Calculated properties

formula & symmetry & method & result \\
\hline
ordered Ga$_{0.25}$Al$_{0.75}$As & P$\bar{3}$m1 & DFT (PBEsol) & unit-cell parameter a 3.739 Å; lattice parameter c 12.07 Å; density 5.117 g/cm^3; average nearest-neighbor distance 2.624 Å \\
BaSc$_2$Zn$_2$ & Cmmm & DFT (PBEsol) & K$_0$ 33 GPa \\